DFT results

formula; space group; functional; remark; ΔE_f [eV per atom]
Li₂TaNbO₆; P4/m; DFT (LDA); doubtful: it includes the strain energy of another functional's geometry; -2.88